Calculated properties

Formula  Space group  System  Method  Remark  ²⁵Mg NQCC [MHz]  Nuclear quadrupole coupling asymmetry η  N↑ − N↓ in the atom's Voronoi cell [electrons]  s contribution to the site's PAW-sphere spin magnetisation [electrons]  Integrated p spin density inside the atomic PAW sphere [electrons]  Integrated d spin density inside the atomic PAW sphere [electrons]
MgO (magnesium oxide)  Fm-3m, No. 225  Al(Mg)-V(Mg) associate, charge 0, spin 1/2, about Cs symmetry, nucleus: Mg with 6 O at 2.00 to 2.22 Å, 2.22 Å from the atom with the most spin  HSE06  HSE06, which gave the structure, may spread the hole too far; its structure isn't quite that of the measured centre  5.66  0.07  0.008  -0.002  0.001  0.003